First-principles data

Within r2SCAN-D4//ωB97X-D3(BJ), the splitting of AgH(g) into atomic silver and atomic hydrogen (remark: not checked against measurements) is found to have a bond dissociation energy at 0 K of 2.33 eV.
Within CCSD(T)//ωB97X-D3(BJ), the gas-phase dissociation ZrEtCl → ZrCl + C2H5 (remark: not checked against measurements; a ground state's spin is unsure) is found to have a bond dissociation energy at 0 K of 3.08 eV.
the dissociation of ZnClBr into ZnBr and Cl in the gas phase was studied in PBE0-D3(BJ)//ωB97X-D3(BJ) (remark: not checked against measurements), where its bond dissociation energy at 0 K equals 4.28 eV.
the gas-phase dissociation Sr(C5Me5)2 → Sr(C5Me5) + C5Me5 was studied in B2GP-PLYP-D3(BJ)//ωB97X-D3(BJ) (remark: not checked against measurements), where its bond dissociation energy at 0 K equals 3.55 eV.
Within PBE0-D3(BJ)//ωB97X-D3(BJ), the gas-phase dissociation ZnMe(OSiMe3) → Zn(OSiMe3) + CH3 (remark: not checked against measurements) is found to have a bond dissociation energy at 0 K of 3.18 eV.
the dissociation of MoOF into MoO and F in the gas phase was studied in PBE0-D3(BJ)//ωB97X-D3(BJ) (remark: not checked against measurements), where its bond dissociation energy at 0 K equals 5.85 eV.
the gas-phase dissociation toluene → Ph + CH3 was studied in CCSD(T)//ωB97X-D3(BJ) (remark: not checked against measurements), where its bond dissociation energy at 0 K equals 4.38 eV.
the gas-phase dissociation GaCl2(OPh) → GaCl2 + OPh was studied in r2SCAN-D4//ωB97X-D3(BJ) (remark: not checked against measurements), where its bond dissociation energy at 0 K equals 2.71 eV.
the gas-phase dissociation SeH(SiMe3) → SeH + SiMe3 was studied in CCSD(T)//ωB97X-D3(BJ) (remark: not checked against measurements), where its bond dissociation energy at 0 K equals 3.52 eV.
the gas-phase dissociation SiHMeCl2 → SiMeCl2 + H was studied in B2GP-PLYP-D3(BJ)//ωB97X-D3(BJ) (remark: not checked against measurements), where its bond dissociation energy at 0 K equals 3.83 eV.
Within CCSD(T)//ωB97X-D3(BJ), the gas-phase dissociation ZnHEt → ZnEt + H (remark: not checked against measurements) is found to have a bond dissociation energy at 0 K of 3.34 eV.
the gas-phase dissociation Nb(O)Me2 → NbMe2 + O was studied in r2SCAN-D4//ωB97X-D3(BJ) (remark: not checked against measurements), where its bond dissociation energy at 0 K equals 7.84 eV.
Within r2SCAN-D4//ωB97X-D3(BJ), the gas-phase dissociation ZrCl4(NMe3) → ZrCl3(NMe3) + Cl (remark: not checked against measurements) is found to have a bond dissociation energy at 0 K of 4.73 eV.
the gas-phase dissociation Mo(MeCp)(NO) → Mo(NO) + MeCp was studied in ωB97M-V//ωB97X-D3(BJ) (remark: not checked against measurements; a ground state's spin is unsure; spin-contaminated), where its bond dissociation energy at 0 K equals 3.59 eV.
the gas-phase dissociation GeHMe → GeMe + H was studied in B2GP-PLYP-D3(BJ)//ωB97X-D3(BJ) (remark: not checked against measurements), where its bond dissociation energy at 0 K equals 2.82 eV.
the gas-phase dissociation HfH(vinyl)3 → HfH(vinyl)2 + C2H3 was studied in r2SCAN-D4//ωB97X-D3(BJ) (remark: not checked against measurements), where its bond dissociation energy at 0 K equals 3.55 eV.
the gas-phase dissociation HfCp2Me2 → HfCp2Me + CH3 was studied in ωB97M-V//ωB97X-D3(BJ) (remark: not checked against measurements), where its bond dissociation energy at 0 K equals 2.95 eV.
Within r2SCAN-D4//ωB97X-D3(BJ), the gas-phase dissociation tBuNH2 → tBu + NH2 (parent molecule: tert-butylamine) (remark: not checked against measurements) is found to have a bond dissociation energy at 0 K of 3.19 eV.
the gas-phase dissociation GeH(OH) → Ge(OH) + H was studied in B2GP-PLYP-D3(BJ)//ωB97X-D3(BJ) (remark: not checked against measurements), where its bond dissociation energy at 0 K equals 2.78 eV.
the gas-phase dissociation CrO2H(OiPr) → Cr(O)H(OiPr) + O was studied in ωB97M-V//ωB97X-D3(BJ) (remark: not checked against measurements; the double hybrid and the other functionals disagree), where its bond dissociation energy at 0 K equals 4.30 eV.
Within CCSD(T)//ωB97X-D3(BJ), the gas-phase dissociation BiBr → Bi + Br (remark: not checked against measurements) is found to have a bond dissociation energy at 0 K of 2.47 eV.
Within CCSD(T)//ωB97X-D3(BJ), the gas-phase dissociation YFCl2 → YCl2 + F (remark: not checked against measurements) is found to have a bond dissociation energy at 0 K of 6.83 eV.
Within B2GP-PLYP-D3(BJ)//ωB97X-D3(BJ), the gas-phase dissociation ZrMeCl → ZrMe + Cl (remark: not checked against measurements; a ground state's spin is unsure; spin-contaminated) is found to have a bond dissociation energy at 0 K of 5.26 eV.
the gas-phase dissociation SeCl(NHMe) → Se(NHMe) + Cl was studied in PBE0-D3(BJ)//ωB97X-D3(BJ) (remark: not checked against measurements), where its bond dissociation energy at 0 K equals 2.60 eV.